We ran r2SCAN meta-GGA on SrS2O6 [R3, no. 146] (remark: doubtful: it includes the strain energy of another functional's geometry) and found that its formation energy per atom is -1.90 eV atom⁻¹.
We ran DFT (PBEsol) on the Mg(Co) defect in full-Heusler Co2FeGe (25% Mg) and found that its mean density of states in a window of roughly ±0.4 eV centred on EF is 0.974 states/eV per atom, its degree of spin polarisation around EF is -40.21 %, its total magnetization of the cell is 7.009 Bohr magnetons and its largest atomic spin magnetic moment is 2.395 Bohr magnetons.
When FeMn3Y2Si4 [P-4m2, no. 115] is calculated with r2SCAN meta-GGA, the mean density of states in a window of roughly ±0.4 eV centred on EF is 0.544 states/eV per atom, the degree of spin polarisation around EF is -4.88 % and the largest atomic spin magnetic moment is 2.720 Bohr magnetons.
We ran DFT (PBEsol) on an ordered NbAs0.5P0.5(010) slab [Imm2, no. 44] (15.3 Å film) and found that its vacuum work function is 4.64 eV.
We ran DFT (PBEsol) on the In(Al) defect in AlAu2Ca [Pnma, no. 62] (1 in 8) and found that its mean density of states in a window of roughly ±0.4 eV centred on EF is 0.354 states/eV per atom.
When the (100) surface of Rb2TlBr3 [Immm] (9.5 Å film) is calculated with HSE06 hybrid DFT, the calculated VBM–CBM gap is 4.47 eV.
When a BiNa3(0001) slab [P-3c1, no. 165] (14.4 Å film) is calculated with HSE06 hybrid DFT, the mean NN distance is 3.173 Å, the extent of the slab's atomic coordinates along the surface normal is 12.51 Å and the separation of the closest pair of atoms is 3.133 Å.
We ran optPBE-vdW on TaTiN [P3m1, no. 156] (remark: doubtful: it includes the strain energy of another functional's geometry) and found that its formation energy per atom is -1.19 eV atom⁻¹.
When a Mg2SrO3(100) slab [Immm, no. 71] (5.0 Å film) is calculated with HSE06 hybrid DFT, the E_vac − E_CBM is 2.19 eV.
We ran DFT (PBEsol) on a film with its surfaces parallel to the (110) planes of SnPtSc (about 9 Å thick, with Au for the outermost Pt) and found that its vacuum work function is 4.25 eV.
When Sn2MgSb2 [Cmc21, no. 36] is calculated with r2SCAN meta-GGA, the volume is 29.3 Å³/atom.
We ran HSE06 hybrid DFT on a W2TaTi(110) slab [F-43m, no. 216] (6.7 Å film) (remark: doubtful: it includes the strain energy of another functional's geometry) and found that its γ_surf is 2.90 J m⁻².
We ran PBEsol+D3(BJ) on the (100) surface of Ga2Al3P5 [C2] (17.3 Å film) and found that its valence band maximum below the vacuum level is 5.02 eV.
When a GaPtLa2(010) slab [P21/m, no. 11] (6.5 Å film) is calculated with HSE06 hybrid DFT (remark: doubtful: it includes the strain energy of another functional's geometry), the γ_surf is 0.95 J m⁻².
When a Bi2S2Se(010) slab [Immm, no. 71] (5.5 Å film) is calculated with DFT (PBEsol), the γ_surf is 0.16 J m⁻².
When Bi substituting for Se (site 1 of 4) in HfSeTe [P3m1] (1 in 16) is calculated with BEEF-vdW, the substitutional energy is 2.67 eV.
When monoclinic TiBa2O4 is calculated with DFT (PBEsol), the formation energy per atom is -3.09 eV atom⁻¹. Experiment gives TiBa2O4 (P21/c) a formation enthalpy of -538 kcal/mol, or -3.333 eV/atom (298 K).
We ran r²SCAN+SOC on an AlGaPdLa(11-20) slab [R3m, no. 160] (6.4 Å film) and found that its mean density of states in a window of roughly ±0.2 eV centred on EF is 0.822 states/eV per atom.
We ran r2SCAN meta-GGA on In2LiSr3 [P2/m, no. 10] and found that its volume is 34.4 Å³/atom.
When GaRh4LiO8 [F-43m, no. 216] is calculated with DD-r²SCANH, the calculated widest band gap in the vicinity of the Fermi level is 2.758 eV and the calculated HOMO-LUMO gap is 2.758 eV.
When the neutral Zr(Ta) defect in Ta2Zr [Fd-3m, no. 227] (24-atom cell, Zr-rich) is calculated with r²SCAN+SOC, the formation energy E_f is 0.75 eV.
When the Sn(Sb) defect (site 1 of 3) in Zn3AgBa2Sb4 [P-4m2, no. 115] (25% Sn) is calculated with HSE06 hybrid DFT, the mean density of states in a window of roughly ±0.4 eV centred on EF is 0.187 states/eV per atom.
When a CuAg4(110) slab [Pmmm, no. 47] (4.5 Å film) is calculated with r2SCAN meta-GGA, the vacuum work function is 4.59 eV.
We ran HSE06 hybrid DFT on Ga3NiY3Si2 [P-62m, no. 189] and found that its mean density of states in a window of roughly ±0.2 eV centred on EF is 0.385 states/eV per atom.